Calculated properties

At the transition-state theory on optB88-vdW//r2SCAN+rVV10 level, the reaction O-H* + hexyne → O-(hexyne·H)* (hexyne = 3-hexyne) on methylated amorphous SiO2 (a model of SiOCH), with 2.8 Si-CH3 and 1.4 OH per nm² (1.45 nm² cell, gas at 10 Pa) (remark: r2SCAN+rVV10 missed its lab check on sticking probabilities; one patch of a glass that a learned potential made; the slab may have a lower form) shows a log10 of the net rate per site in s⁻¹ at 150 °C, ignoring competing reactions of -11.9, a log10 of the net rate per site in s⁻¹ at 250 °C, ignoring competing reactions of -9.8, a log10 of the net rate per site in s⁻¹ at 350 °C, ignoring competing reactions of -8.4 and a log10 of the net rate per site in s⁻¹ at 450 °C, ignoring competing reactions of -7.3.

According to transition-state theory on optB88-vdW//r2SCAN+rVV10, the reaction Ta(NMe2)5 → C10H29N5Ta* + H* (by C-H scission; Ta(NMe2)5 = pentakis(dimethylamido)tantalum) at a full inhibitor layer of bis(dimethylamino)dimethylsilane (bound by SiMe2(NMe2)2 → SiC6H17N2* + ½ H2; 1.9 per nm²) on clean ruthenium (0001) surface (lateral cell area 1.57 nm², under 10 Pa of gas) (remark: not checked against measurements; a product has no bond to the surface, and might desorb; an unconfirmed saddle; assumes that the H is carried off; the inhibitors move aside, over an unknown barrier; with estimated vibrations) has a log10 of the net rate per site in s⁻¹ at 150 °C, ignoring competing reactions of -13.6, a log10 of the net rate per site in s⁻¹ at 250 °C, ignoring competing reactions of -12.2 and a log10 of the net rate per site in s⁻¹ at 350 °C, ignoring competing reactions of -11.2.